1. AsTiZr (I4/mmm): r²SCAN mass per unit volume 6.69 g/cm^3, E_hull (compound itself excluded from the hull) -85 meV per atom, cohesive energy per atom 5.51 eV/atom, total DOS at the Fermi energy 0.46 per eV per atom
2. GaPd9Sn2 (I4mm): r²SCAN mass per unit volume 11.24 g/cm^3, E_hull (compound itself excluded from the hull) 25 meV per atom, cohesive energy per atom 4.33 eV/atom, total DOS at the Fermi energy 0.38 per eV per atom